First-principles data

When Ge(PO4)F (space group Pnma) is calculated with DFT (r2SCAN), the pressure coefficient of the band gap dE_g/dP is 74.6 meV/GPa, the calculated slope of Eg versus the natural logarithm of volume is -6.42 eV, the calculated derivative of the smallest direct gap with respect to ln V is -6.42 eV and the modulus of hydrostatic compression is 86.0 GPa. We ran r²SCAN+rVV10 on C2H6AlCl3Se (space group Pbcm) and found that its minimum carbon–hydrogen bond distance d_min is 1.09 Å, its minimum carbon–selenium bond distance d_min is 1.95 Å and its minimum aluminum–chlorine bond distance d_min is 2.13 Å. We ran DFT (r2SCAN) on Mo3ReBe8 (space group P3m1) and found that its plasma frequency is 3.99 eV, its square root of the mean-square Fermi velocity is 5.35 ×10⁵ m/s, its ρ·λ is 18.1 ×10⁻¹⁶ Ω m², its ωp,min is 3.73 eV, its maximum plasma frequency is 4.47 eV and its resistivity × MFP along the best axis is 15.5 ×10⁻¹⁶ Ω m². When 193Ir Mössbauer spectroscopy of La6Ir2AuTe3 (space group C2/m) is calculated with r²SCAN+rVV10, the isomer shift at Ir nuclei with respect to a metallic Ir absorber is 3.69 mm/s. We ran r²SCAN+U on K3Ta2MoO9 (space group C2/m) and found that its number of 2p electrons per oxygen atom in filled states is 4.9 and its O 2p-band center vs. VBM (occupied states) is -3.51 eV. When Fr2TlFeO4 (space group I-4) is calculated with r²SCAN+U shifted to the HSE06 gap, the calculated absorption onset energy minus bandgap is 0.13 eV, the photon energy at which the direct absorption coefficient reaches 10 μm⁻¹ is 2.92 eV, the direct absorption coefficient at 589 nm is 0.00 per μm and the ideal solar cell efficiency for a 0.5 μm thick absorber with direct absorption only is 8.1 %. We ran hybrid DFT (HSE06) on Hf2ON2 (space group C2/m) and found that its calculated band gap is 3.11 eV. We ran r²SCAN+rVV10 on C14H10Cl2Cu2N4 (space group P21/c) and found that its shear modulus of elasticity is 5.5 GPa, its modulus of elasticity is 14.9 GPa, its lateral contraction ratio ν is 0.35, its mass density is 2.10 g/cm³, its modulus of hydrostatic compression is 15.6 GPa and its universal anisotropy factor AU is 14. When Ca2Cu3O5 (space group Immm) is calculated with DFT (r2SCAN), the density of states effective mass for electrons is 4.7 mₑ, the NC (300 K) is 2.6e+20 cm^-3, the energy distance to the next-lowest conduction band with the same spin orientation is 0.33 eV, the effective mass of holes is 1.3 mₑ, the hole density-of-states effective mass is 1.8 mₑ and the effective density of states in the valence band at 300 K is 6.3e+19 cm^-3. We ran DFT (r2SCAN) on Sc3Pd5Ag (space group P63/mcm) and found that its zz component of the Sc electric-field-gradient tensor in its principal axis system is 1.85 ×10²¹ V/m², its electric field gradient asymmetry η at the scandium nucleus is 0.50, its absolute value of the nuclear quadrupole coupling constant of scandium is 9.84 MHz, its highest Sc NQR frequency is 2.05 MHz, its zz component of the Ag electric-field-gradient tensor in its principal axis system is -1.94 ×10²¹ V/m² and its electric field gradient asymmetry η at the silver nucleus is 0.00. We ran DFT (r2SCAN) on Co3Ir (space group Pnma) and found that its magnitude of ms(Ir) with SOC is 0.54 μ_B and its total spin magnetization with SOC is 6.15 μB per formula unit. We ran DFT (r2SCAN) on SrPd3P (space group P4mm) and found that its Sr 4d projected DOS at the Fermi level (states/eV per Sr atom) is 0.23, its Pd 4d projected DOS at the Fermi level (states/eV per Pd atom) is 0.27 and its P 3p projected DOS at the Fermi level (states/eV per P atom) is 0.47. We ran DFT (r2SCAN) on Ti2WMoC3 (space group Cm) and found that its number of 3d electrons per titanium atom in filled states is 2.8, its barycentre of the filled part of the Ti 3d band referenced to the Fermi energy is -3.28 eV, its number of 5d electrons per tungsten atom in filled states is 4.8, its barycentre of the filled part of the W 5d band referenced to the Fermi energy is -3.72 eV, its number of 4d electrons per molybdenum atom in filled states is 5.1 and its barycentre of the filled part of the Mo 4d band referenced to the Fermi energy is -3.45 eV. We ran r²SCAN+rVV10 on BaAu3As3 (space group Pm-3n) and found that its Ba 5d projected DOS at the Fermi level (states/eV per Ba atom) is 0.13, its Au 5d projected DOS at the Fermi level (states/eV per Au atom) is 0.14, its As 4s projected DOS at the Fermi level (states/eV per As atom) is 0.023 and its As 4p projected DOS at the Fermi level (states/eV per As atom) is 0.47. We ran r²SCAN+rVV10 on C11H8Cl3HgN3O (space group P-1) and found that its number of 5d electrons per mercury atom in filled states is 9.9, its Hg 5d-band center vs. VBM (occupied states) is -6.35 eV, its number of 2p electrons per carbon atom in filled states is 2.6, its C 2p-band center vs. VBM (occupied states) is -5.24 eV, its number of 2p electrons per oxygen atom in filled states is 4.6 and its O 2p-band center vs. VBM (occupied states) is -3.25 eV. We ran r²SCAN+rVV10 on BiSiSe3 (space group R-3) and found that its zz component of the Se electric-field-gradient tensor in its principal axis system is 17.3 ×10²¹ V/m² and its electric field gradient asymmetry η at the selenium nucleus is 0.37.